formula; symmetry; theory; volume [A^3/atom]
Bi2SbS2; C2/m, #12; r2SCAN meta-GGA; 29
Sr2PtZn; P21/m, #11; DFT (PBEsol); 28
WHfTe4; Cm, #8; rVV10; 28
Ni6In2SnSb; Pmm2, #25; r2SCAN meta-GGA; 15